Simulation summary

When a substitutional Al dopant neighboring a substitutional N dopant (Al(Si)–N(Si)) in diamond cubic Si (charge -1, spin 1/2, about Cs symmetry, nucleus: Si with 4 Si at 2.35 to 2.36 Å, 3.77 Å from the atom with the most spin) is calculated with HSE06 (remark: the isotropic part lacks core polarization), the weakest principal silicon-29 hyperfine coupling is -27.7 MHz, the middle principal silicon-29 HFC value by magnitude is -29.0 MHz and the ²⁹Si HF tensor principal value Aii (largest in magnitude) is -38.6 MHz. We ran HSE06 on Fe in an interstitial position (Fe(i)) in β-Si3N4 in #176 (charge +2, spin 2, about Ci symmetry, nucleus: Si with 4 N at 1.72 to 1.78 Å, 3.47 Å from the atom with the most spin, mean of 2 alike, the highest in isotropic coupling's size of 3 such) (remark: the isotropic part lacks core polarization) and found that its weakest principal silicon-29 hyperfine coupling is -0.28 MHz, its middle principal silicon-29 HFC value by magnitude is 0.64 MHz and its ²⁹Si HF tensor principal value Aii (largest in magnitude) is 0.77 MHz.